1. fluorinated (-111) surface of monoclinic HfO$_{2}$ with 18.3 F atoms per nm², F atom (bonded to C; one of 3 alike) of intact adsorbed CF3COOH, at a coverage of 0.76/nm²: r2SCAN ΔSCF on r2SCAN+rVV10 geometries (remark: not checked against measurements; the surface is metastable, as it has a lower form; a bond of the surface opens) F 1s core-electron binding energy shift (ΔCEBE) relative to F bound to C in an isolated CF$_{3}$COOH molecule -0.08 eV, initial-state term of ΔE$_{B}$(F 1s) relative to F attached to C in CF$_{3}$COOH gas 0.75 eV, final-state component ΔE$_{final}$ of the F 1s shift from F bonded to C in CF$_{3}$COOH gas -0.83 eV